DFT results

reaction Ta(NH3)* → Ta* + NH3* on N-terminated ε-TaN(10-11)
functional: harmonic transition-state theory on rev-vdW-DF2
remark: this method missed its lab check on barriers
base-10 logarithm of the forward reaction rate constant in s⁻¹ at 200 °C: 0.5
base-10 logarithm of the forward reaction rate constant in s⁻¹ at 300 °C: 2.5
base-10 logarithm of the forward reaction rate constant in s⁻¹ at 400 °C: 3.9
log10(k_rev/s⁻¹) at 300 °C, per site at unit coverages: 3.0

the reaction CH2CO* → CH2C* + O* on Mo(111)
functional: harmonic transition-state theory on RPBE//rev-vdW-DF2
base-10 logarithm of the forward reaction rate constant in s⁻¹ at 200 °C: 5.4
base-10 logarithm of the forward reaction rate constant in s⁻¹ at 300 °C: 6.8
base-10 logarithm of the forward reaction rate constant in s⁻¹ at 400 °C: 7.7
log10(k_rev/s⁻¹) at 300 °C, per site at unit coverages: -0.3
reactive sticking coefficient at 300 °C (log10): 0.0

splitting of Ru(CH2CHCHCH2)(CO)3* into co-products Ru(CO)3* and CH2CHCHCH2* on the (0001) face of ruthenium
functional: harmonic transition-state theory on r2SCAN+rVV10//rev-vdW-DF2
remark: the same calculation in rev-vdW-DF2 missed its lab check on barriers
base-10 logarithm of the forward reaction rate constant in s⁻¹ at 200 °C: 9.3
base-10 logarithm of the forward reaction rate constant in s⁻¹ at 300 °C: 10.0
base-10 logarithm of the forward reaction rate constant in s⁻¹ at 400 °C: 10.5
log10(k_rev/s⁻¹) at 300 °C, per site at unit coverages: 8.1
reactive sticking coefficient at 300 °C (log10): 0.0

the reaction Sc(CH3)I2* → ScI2* + CH3* on Al/Sc-terminated Al3Sc(111)
functional: harmonic transition-state theory on RPBE//rev-vdW-DF2
base-10 logarithm of the forward reaction rate constant in s⁻¹ at 200 °C: 6.3
base-10 logarithm of the forward reaction rate constant in s⁻¹ at 300 °C: 7.5
base-10 logarithm of the forward reaction rate constant in s⁻¹ at 400 °C: 8.3
log10(k_rev/s⁻¹) at 300 °C, per site at unit coverages: 9.2

CH3CCH3(ads) → CH3CCH2(ads) + H(ads) on Si-terminated tetragonal WSi2(112)
functional: harmonic transition-state theory on r2SCAN+rVV10//rev-vdW-DF2
remark: the same calculation in rev-vdW-DF2 missed its lab check on barriers
base-10 logarithm of the forward reaction rate constant in s⁻¹ at 200 °C: 5.8
base-10 logarithm of the forward reaction rate constant in s⁻¹ at 300 °C: 7.2
base-10 logarithm of the forward reaction rate constant in s⁻¹ at 400 °C: 8.2
log10(k_rev/s⁻¹) at 300 °C, per site at unit coverages: 2.2

Al–Cl bond cleavage (Al(CH3CH(CH2)CH3)2Cl* → Al(CH3CH(CH2)CH3)2* + Cl*) on the Al/Rh termination of RhAl(110)
functional: harmonic transition-state theory on RPBE//rev-vdW-DF2
remark: an adsorbate has partly split
base-10 logarithm of the forward reaction rate constant in s⁻¹ at 200 °C: 11.7
base-10 logarithm of the forward reaction rate constant in s⁻¹ at 300 °C: 11.9
base-10 logarithm of the forward reaction rate constant in s⁻¹ at 400 °C: 12.0

splitting of SiH(CH3)3* into co-products SiH(CH3)2* and CH3* on the (111) face of iridium
functional: harmonic transition-state theory on RPBE//rev-vdW-DF2
remark: it probably has a faster way to split; the reactant is unbound in this method, so this means little
base-10 logarithm of the forward reaction rate constant in s⁻¹ at 200 °C: -3.0
base-10 logarithm of the forward reaction rate constant in s⁻¹ at 300 °C: -0.6
base-10 logarithm of the forward reaction rate constant in s⁻¹ at 400 °C: 1.1

loss of one H atom from adsorbed H2O to the surface, forming OH* and H*, on Si-terminated Mo5Si3(110)
functional: harmonic transition-state theory on rev-vdW-DF2
remark: this method missed its lab check on barriers
base-10 logarithm of the forward reaction rate constant in s⁻¹ at 200 °C: 7.5
base-10 logarithm of the forward reaction rate constant in s⁻¹ at 300 °C: 8.2
base-10 logarithm of the forward reaction rate constant in s⁻¹ at 400 °C: 8.7
log10(k_rev/s⁻¹) at 300 °C, per site at unit coverages: -0.9
reactive sticking coefficient at 300 °C (log10): -3.5

reaction TiF4* + Al* → TiF3* + AlF* on Al-terminated Al3Ti(110)
functional: harmonic transition-state theory on rev-vdW-DF2
remark: this method missed its lab check on barriers; the saddle is only one stage's, and another may be higher; DFT didn't follow the whole path
log₁₀(k1/s⁻¹), forward step, per site with θ = 1 for each adsorbed reactant, T = 200 °C: 3.5
log₁₀(k1/s⁻¹), forward step, per site with θ = 1 for each adsorbed reactant, T = 300 °C: 5.2
log₁₀(k1/s⁻¹), forward step, per site with θ = 1 for each adsorbed reactant, T = 400 °C: 6.3
log10(k_rev/s⁻¹) at 300 °C, per site at unit coverages: 8.5

surface reaction CH2NCH2* → CH2NCH* + H* on the Ni-terminated δ-Ni2Si(100) surface (axes b < a < c)
functional: harmonic transition-state theory on optB88-vdW//rev-vdW-DF2
remark: the same calculation in rev-vdW-DF2 missed its lab check on barriers
base-10 logarithm of the forward reaction rate constant in s⁻¹ at 200 °C: 4.9
base-10 logarithm of the forward reaction rate constant in s⁻¹ at 300 °C: 6.4
base-10 logarithm of the forward reaction rate constant in s⁻¹ at 400 °C: 7.4
log10(k_rev/s⁻¹) at 300 °C, per site at unit coverages: 8.1

reaction (MeCp)* → cyclo[C(CH2)CHCHCHCH]* + H* on Rh(211)
functional: harmonic transition-state theory on optB88-vdW//rev-vdW-DF2
remark: the same calculation in rev-vdW-DF2 missed its lab check on barriers
base-10 logarithm of the forward reaction rate constant in s⁻¹ at 200 °C: 8.5
base-10 logarithm of the forward reaction rate constant in s⁻¹ at 300 °C: 9.2
base-10 logarithm of the forward reaction rate constant in s⁻¹ at 400 °C: 9.7
log10(k_rev/s⁻¹) at 300 °C, per site at unit coverages: 6.0

the reaction SiH2CH2CHCH2* → CH2CHCH2* + SiH2* on Si-terminated IrSi(011) (axes b < a < c)
functional: harmonic transition-state theory on rev-vdW-DF2
remark: this method missed its lab check on barriers
base-10 logarithm of the forward reaction rate constant in s⁻¹ at 200 °C: 6.4
base-10 logarithm of the forward reaction rate constant in s⁻¹ at 300 °C: 7.8
base-10 logarithm of the forward reaction rate constant in s⁻¹ at 400 °C: 8.8
log10(k_rev/s⁻¹) at 300 °C, per site at unit coverages: 6.4

elementary step *MoCl → *Mo + *Cl on the Si-terminated (110) surface of Mo3Si
functional: harmonic transition-state theory on RPBE//rev-vdW-DF2
base-10 logarithm of the forward reaction rate constant in s⁻¹ at 200 °C: 0.0
base-10 logarithm of the forward reaction rate constant in s⁻¹ at 300 °C: 2.1
base-10 logarithm of the forward reaction rate constant in s⁻¹ at 400 °C: 3.6
log10(k_rev/s⁻¹) at 300 °C, per site at unit coverages: 11.8

surface reaction AlH3Br* → AlH2Br* + H* on the Al-terminated γ-TiAl(110) surface
functional: harmonic transition-state theory on r2SCAN+rVV10//rev-vdW-DF2
remark: the same calculation in rev-vdW-DF2 missed its lab check on barriers; a bond is so stretched that an adsorbate may be little more than its pieces; the slab's lower magnetic state isn't used
base-10 logarithm of the forward reaction rate constant in s⁻¹ at 200 °C: 12.2
base-10 logarithm of the forward reaction rate constant in s⁻¹ at 300 °C: 12.4
base-10 logarithm of the forward reaction rate constant in s⁻¹ at 400 °C: 12.5
log10(k_rev/s⁻¹) at 300 °C, per site at unit coverages: 9.8

SiCl2N(CH3)2(a) → N(CH3)2(a) + SiCl2(a) at the Si-terminated CoSi2(111) surface
functional: harmonic transition-state theory on optB88-vdW//rev-vdW-DF2
remark: the same calculation in rev-vdW-DF2 missed its lab check on barriers
base-10 logarithm of the forward reaction rate constant in s⁻¹ at 200 °C: 5.6
base-10 logarithm of the forward reaction rate constant in s⁻¹ at 300 °C: 7.0
base-10 logarithm of the forward reaction rate constant in s⁻¹ at 400 °C: 7.9
log10(k_rev/s⁻¹) at 300 °C, per site at unit coverages: 10.0

the reaction CH3CCH* → CH2CCH* + H* on Ru/Si-terminated CsCl-type RuSi(110)
functional: harmonic transition-state theory on RPBE//rev-vdW-DF2
base-10 logarithm of the forward reaction rate constant in s⁻¹ at 200 °C: 3.7
base-10 logarithm of the forward reaction rate constant in s⁻¹ at 300 °C: 5.2
base-10 logarithm of the forward reaction rate constant in s⁻¹ at 400 °C: 6.2
log10(k_rev/s⁻¹) at 300 °C, per site at unit coverages: 10.3
reactive sticking coefficient at 300 °C (log10): -5.6